Computed values

crystalline MoAlC2/amorphous ZrO2 stack, with 7 interfacial O atoms per nm² by r²SCAN with HSE06 band edges (remark: a learned potential made the glass; doubtful) => φBp 4.076 eV
Fm-3m Rh2P(110) on Pnma Bi2S3(100) by r²SCAN+rVV10 with HSE06 band edges (remark: this method failed a lab check: a barrier's change between two metals on one substrate) => φBp 1.54 eV
4H-SiC–amorphous Mg0.9La0.1O0.64N0.27 interface by r²SCAN with hybrid band edges (remark: a learned potential made the glass) => valence band offset Ev(semiconductor) − Ev(insulator) 1.252 eV
amorphous Tm0.7Sc0.3O1.5 on GaN by r²SCAN with hybrid band edges (remark: a learned potential made the glass; 4f levels left out) => valence band offset Ev(semiconductor) − Ev(insulator) 1.24 eV
largely disordered AgMg on amorphous HfO2 with 7 O/nm² between them by r²SCAN with HSE06 band edges (remark: a learned potential made the glass; doubtful) => φBp 4.233 eV
CrSr/amorphous SiO2 stack by r²SCAN with HSE06 band edges (remark: a learned potential made the glass; doubtful) => φBp 6.19 eV
GaN–amorphous La0.9Si0.1O1.55 interface by r²SCAN with hybrid band edges (remark: a learned potential made the glass) => valence band offset Ev(semiconductor) − Ev(insulator) 0.214 eV
GaN–amorphous Ti0.6La0.4O1.8 interface by r²SCAN with hybrid band edges (remark: a learned potential made the glass) => valence band offset Ev(semiconductor) − Ev(insulator) 0.795 eV